{"compound": "interstitial H in amorphous In-Ga oxide (In:Ga = 3:1)", "system": "180-atom sample no. 5", "method": "r2SCAN + transition-state theory", "remark": "a learned potential made the glass; the activation energy is too high, to judge by measurements", "activation energy of the defect's diffusivity at charge +1, 100 to 400 °C [eV]": 1.62, "log10 D0 (cm²/s), q = +1, 100–400 °C": -1.0}
{"compound": "missing oxygen atom in a low-density amorphous InGaZnO₄ network of 5.24 g/cm³", "system": "S6 (168-atom structural model)", "method": "DD-PBE0 + transition-state theory with r2SCAN prefactors", "remark": "a learned potential made the glass; not checked against measurements; corrected for the glass's own relaxation", "activation energy of the defect's diffusivity at charge +2, 100 to 400 °C [eV]": 1.89, "log10 D0 (cm²/s), q = +2, 100–400 °C": 0.3}
{"compound": "an O vacancy in amorphous In-Ga-Zn oxide (In:Ga:Zn = 10:1:1)", "system": "mean over samples", "method": "HISS + transition-state theory with r2SCAN prefactors", "remark": "a learned potential made the glass; not checked against measurements", "activation energy of the defect's diffusivity at charge +2, 100 to 400 °C [eV]": 1.40}
{"compound": "H_i in a-In-Ga-Zn-O (In:Ga:Zn = 2:1:1)", "system": "average over samples", "method": "HSE06 + transition-state theory with r2SCAN prefactors", "remark": "a learned potential made the glass; the activation energy is too high, to judge by measurements", "activation energy of the defect's diffusivity at charge +1, 100 to 400 °C [eV]": 1.28}
{"compound": "an O vacancy in amorphous Ga2O3", "system": "180-atom sample no. 3", "method": "HSE06 + transition-state theory with r2SCAN prefactors", "remark": "a learned potential made the glass; not checked against measurements", "activation energy of the defect's diffusivity at charge +2, 100 to 400 °C [eV]": 1.57, "log10 D0 (cm²/s), q = +2, 100–400 °C": -2.2}
{"compound": "O vacancy in amorphous In–Ga–Zn–O with a cation ratio In:Ga:Zn of 2:3:1", "system": "S5 (174-atom structural model)", "method": "DD-PBE0 + transition-state theory with r2SCAN prefactors", "remark": "a learned potential made the glass; not checked against measurements", "activation energy of the defect's diffusivity at charge +2, 100 to 400 °C [eV]": 1.44, "log10 D0 (cm²/s), q = +2, 100–400 °C": -2.0}
{"compound": "O vacancy in amorphous In–Ga–Zn–O with a cation ratio In:Ga:Zn of 1:3:6", "system": "S6 (154-atom structural model)", "method": "HISS + transition-state theory with r2SCAN prefactors", "remark": "a learned potential made the glass; not checked against measurements; corrected for the glass's own relaxation", "activation energy of the defect's diffusivity at charge +2, 100 to 400 °C [eV]": 1.36, "log10 D0 (cm²/s), q = +2, 100–400 °C": -3.5}
{"compound": "interstitial H in amorphous In2O3", "system": "180-atom sample no. 1", "method": "HSE06 + transition-state theory with r2SCAN prefactors", "remark": "a learned potential made the glass; the activation energy is too high, to judge by measurements", "activation energy of the defect's diffusivity at charge +1, 100 to 400 °C [eV]": 1.06, "log10 D0 (cm²/s), q = +1, 100–400 °C": -2.2}
{"compound": "interstitial H in amorphous In-Ga-Zn oxide (In:Ga:Zn = 4:1:1)", "system": "174-atom sample no. 6", "method": "DD-PBE0 + transition-state theory with r2SCAN prefactors", "remark": "a learned potential made the glass; the activation energy is too high, to judge by measurements", "activation energy of the defect's diffusivity at charge +1, 100 to 400 °C [eV]": 1.68, "log10 D0 (cm²/s), q = +1, 100–400 °C": 0.1}
{"compound": "an O vacancy in amorphous In-Ga-Zn oxide (In:Ga:Zn = 1:2:1)", "system": "171-atom sample no. 6", "method": "HSE06 + transition-state theory with r2SCAN prefactors", "remark": "a learned potential made the glass; not checked against measurements", "activation energy of the defect's diffusivity at charge +2, 100 to 400 °C [eV]": 1.31, "log10 D0 (cm²/s), q = +2, 100–400 °C": -1.5}
{"compound": "V_O in a-In-Ga-O (In:Ga = 1:5)", "system": "S2 (180-atom structural model)", "method": "HSE06 + transition-state theory with r2SCAN prefactors", "remark": "a learned potential made the glass; not checked against measurements", "activation energy of the defect's diffusivity at charge +2, 100 to 400 °C [eV]": 1.53, "log10 D0 (cm²/s), q = +2, 100–400 °C": -2.1}
{"compound": "interstitial H in amorphous Ga-Zn oxide (Ga:Zn = 1:2)", "system": "156-atom sample no. 6", "method": "HSE06 + transition-state theory with r2SCAN prefactors", "remark": "a learned potential made the glass; the activation energy is too high, to judge by measurements; a lower path may be missing", "activation energy of the defect's diffusivity at charge +1, 100 to 400 °C [eV]": 1.23, "log10 D0 (cm²/s), q = +1, 100–400 °C": -0.5}
{"compound": "interstitial H in amorphous In-Ga oxide (In:Ga = 1:2)", "system": "180-atom sample no. 6", "method": "DD-PBE0 + transition-state theory with r2SCAN prefactors", "remark": "a learned potential made the glass; the activation energy is too high, to judge by measurements", "activation energy of the defect's diffusivity at charge +1, 100 to 400 °C [eV]": 1.20, "log10 D0 (cm²/s), q = +1, 100–400 °C": -1.4}